First-principles data

## Sr2IrO4 (I41/acd), (001) surface
r2SCAN meta-GGA results
vacuum work function: 2.25 eV

## LaAs₂(111) (P2₁/c, monoclinic)
DFT (PBEsol) results
vacuum work function: 4.06 eV

## BaCa₂Ru₂O₇(103) (P4₂/mnm, tetragonal)
r²SCAN+rVV10 results
vacuum work function: 3.56 eV

## ScAl₂Se₄(0001) (R-3m, rhombohedral)
r²SCAN+rVV10 results
vacuum work function: 3.06 eV

## Ca6Au5Sb (Immm), (100) surface
r2SCAN meta-GGA results
vacuum work function: 2.99 eV

## Pb₂Ti₁₂W₆N₂₁(0001) (P-3, trigonal)
r2SCAN meta-GGA results
vacuum work function: 2.54 eV

## K2B3C2N (C2), (001) surface
r²SCAN+rVV10 results
vacuum work function: 2.58 eV

## Y5GaS4 (I4/m), (001) surface
r2SCAN meta-GGA results
vacuum work function: 2.79 eV

## Ta2Ru3Hg2 (I4/mmm), (001) surface
r2SCAN meta-GGA results
vacuum work function: 3.74 eV

## cubic PtBi₂(100)
r²SCAN+rVV10 results
vacuum work function: 4.31 eV

## Zr₁₆Cd₅Ga₅N₈(0001) (R3m, rhombohedral)
r2SCAN meta-GGA results
vacuum work function: 4.29 eV

## Si₄BC₄P(11-20) (R3m, rhombohedral)
r2SCAN meta-GGA results
vacuum work function: 5.08 eV

## full-Heusler ScPd₂Sn(111)
r2SCAN meta-GGA results
vacuum work function: 4.65 eV

## Zr₃PbSnC₂(001) (P2/m, monoclinic)
r2SCAN meta-GGA results
vacuum work function: 4.84 eV

## ThAgZn(11-24) (P6₃/mmc, hexagonal)
r2SCAN meta-GGA results
vacuum work function: 3.46 eV

## Mn₂AlC(10-12) (P6₃/mmc, hexagonal)
r2SCAN meta-GGA results
vacuum work function: 4.29 eV

## NiPt6Al (P4/mmm), (111) surface
r2SCAN meta-GGA results
vacuum work function: 5.06 eV

## TiGe(001) (Pnma, orthorhombic)
DFT (PBEsol) results
vacuum work function: 4.15 eV

## Ho₃Pt₂(210) (P4/mbm, tetragonal)
r2SCAN meta-GGA results
vacuum work function: 2.99 eV

## FeB-type ZrGe(211)
r2SCAN meta-GGA results
vacuum work function: 3.78 eV

## LiRhAl₂(111) (Cmme, orthorhombic)
r2SCAN meta-GGA results
vacuum work function: 3.09 eV

## Ti₂CSe₂(0001) (P-3m1, trigonal)
r2SCAN meta-GGA results
vacuum work function: 5.70 eV

## WMo₆Be₆B₈(11-20) (P6₃/m, hexagonal)
r2SCAN meta-GGA results
vacuum work function: 4.40 eV

## CoAuO2 (P63/mmc), (0001) surface, no spin
r²SCAN+rVV10 results
vacuum work function: 4.90 eV

## Cu₆GaGe(12-38) (R-3m, rhombohedral)
r2SCAN meta-GGA results
vacuum work function: 4.64 eV

## Sc2TiAl6 (I41/amd), (112) surface
r2SCAN meta-GGA results
vacuum work function: 3.87 eV

## Ca₂Ir₅Ga₂(10-17) (R-3m, rhombohedral)
r2SCAN meta-GGA results
vacuum work function: 3.91 eV

## B2 CoAl(111)
r2SCAN meta-GGA results
vacuum work function: 4.43 eV

## ScFeOs₂Al₂(01-12) (P-3m1, trigonal)
r2SCAN meta-GGA results
vacuum work function: 4.34 eV

## Sc5MgCu4 (P4/m), (310) surface
r2SCAN meta-GGA results
vacuum work function: 3.62 eV

## Y₂AlSi(10-1) (P2₁/m, monoclinic)
r2SCAN meta-GGA results
vacuum work function: 2.60 eV

## Rh3Pt8Ge (P-3m1), (0001) surface
r2SCAN meta-GGA results
vacuum work function: 5.55 eV